First-principles data

* Ca2SSe (space group R-3m, no. 166): r2SCAN lattice constant a 4.116 Å, c lattice constant 20.18 Å, density 3.216 g/cm^3, nearest-neighbor distance averaged over all atoms 2.895 Å, minimum first-shell distance around Ca 2.878 Å, longest Ca bond length in the first coordination shell 2.946 Å
* full-Heusler Sr2AuBi, in the Sr2AuSb lattice: HSE06 calculated electronic band gap 0.62 eV